First-principles data

According to PET-OMat corrected by r2SCAN+U, by classical dynamics, Ca2TaVO6 (P21/m) (remark: an upper limit) has a log₁₀ D_tr of O (or upper bound) at 1200 K for a vacancy fraction of 2% on its sublattice (classical MD, DFT-corrected potential) of -7.27 cm²/s and a logarithm of the oxygen ion conductivity (or its upper limit) at 1200 K with 2% vacancies on the oxygen sublattice of -1.61 log₁₀ of S/cm.